{"formula": "orthorhombic AlGa2Sc6", "sg": "Immm", "xc": "r2SCAN", "resistivity–mean free path product along the worst axis [×10⁻¹⁶ Ω m²]": 83.9}
{"formula": "orthorhombic In5Rh2La", "sg": "Immm", "xc": "r2SCAN", "resistivity–mean free path product along the worst axis [×10⁻¹⁶ Ω m²]": 24.3}
{"formula": "trigonal Hf6N", "sg": "P-31m", "xc": "r2SCAN", "resistivity–mean free path product along the worst axis [×10⁻¹⁶ Ω m²]": 30.4}
{"formula": "monoclinic Au6Cu2Ge", "sg": "C2/m", "xc": "r2SCAN", "resistivity–mean free path product along the worst axis [×10⁻¹⁶ Ω m²]": 15.1}
{"formula": "orthorhombic CoYC2", "sg": "Amm2", "xc": "r2SCAN", "resistivity–mean free path product along the worst axis [×10⁻¹⁶ Ω m²]": 34.5}
{"formula": "tetragonal VTa4Ge3", "sg": "I4/mcm", "xc": "r2SCAN", "resistivity–mean free path product along the worst axis [×10⁻¹⁶ Ω m²]": 37.8}
{"formula": "Ca2MgZn3", "sg": "P63/mmc", "xc": "r2SCAN", "resistivity–mean free path product along the worst axis [×10⁻¹⁶ Ω m²]": 14.9}
{"formula": "rhombohedral PtPd6Ca2SrB2", "sg": "R-3m", "xc": "r2SCAN", "resistivity–mean free path product along the worst axis [×10⁻¹⁶ Ω m²]": 41.0}
{"formula": "monoclinic ZnV", "sg": "P21/m", "xc": "r2SCAN", "resistivity–mean free path product along the worst axis [×10⁻¹⁶ Ω m²]": 61.3}
{"formula": "tetragonal Be3Co", "sg": "I4/mmm", "xc": "r2SCAN", "resistivity–mean free path product along the worst axis [×10⁻¹⁶ Ω m²]": 32.1, "spin polarization of the current [%]": 100}
{"formula": "Sc4PS3", "sg": "Cmmm", "xc": "r2SCAN", "resistivity–mean free path product along the worst axis [×10⁻¹⁶ Ω m²]": 15.5}
{"formula": "monoclinic AuPd6Sr2Sb", "sg": "C2/m", "xc": "r2SCAN", "resistivity–mean free path product along the worst axis [×10⁻¹⁶ Ω m²]": 33.2}
{"formula": "orthorhombic Zn3Ag2Ba3", "sg": "Cmcm", "xc": "r2SCAN", "resistivity–mean free path product along the worst axis [×10⁻¹⁶ Ω m²]": 38.8}
{"formula": "La2Pt4AuSn3", "sg": "P-4m2", "xc": "r2SCAN", "resistivity–mean free path product along the worst axis [×10⁻¹⁶ Ω m²]": 46.2}
{"formula": "monoclinic FeV2Ti8", "sg": "C2/m", "xc": "r2SCAN", "resistivity–mean free path product along the worst axis [×10⁻¹⁶ Ω m²]": 35.3, "spin polarization of the current [%]": 4}
{"formula": "hexagonal RhMg6Sb2", "sg": "P-62m", "xc": "r2SCAN", "resistivity–mean free path product along the worst axis [×10⁻¹⁶ Ω m²]": 19.2}